{"formula": "tetragonal BaAuSn3", "sg": "#107", "xc": "r²SCAN", "electrical resistivity at 300 K [micro-ohm cm]": 20.0}
{"formula": "rhombohedral MgNi3Si6", "sg": "#166", "xc": "r²SCAN", "electrical resistivity at 300 K [micro-ohm cm]": 9.5}
{"formula": "tetragonal Sc2MgGa2", "sg": "#127", "xc": "r²SCAN", "electrical resistivity at 300 K [micro-ohm cm]": 41.0}
{"formula": "tetragonal Mg2Pt5B", "sg": "#107", "xc": "r²SCAN", "electrical resistivity at 300 K [micro-ohm cm]": 14.0}
{"formula": "tetragonal HfAu", "sg": "#129", "xc": "PBEsol+SOC", "electrical resistivity at 300 K [micro-ohm cm]": 18.0}
{"formula": "tetragonal YMg2Pd5", "sg": "#139", "xc": "r²SCAN", "electrical resistivity at 300 K [micro-ohm cm]": 8.8}
{"formula": "C15 TaV2", "sg": "Fd-3m", "xc": "r²SCAN", "electrical resistivity at 300 K [micro-ohm cm]": 100.0}
{"formula": "rhombohedral Sr5Al9", "sg": "#166", "xc": "r²SCAN", "electrical resistivity at 300 K [micro-ohm cm]": 41.0}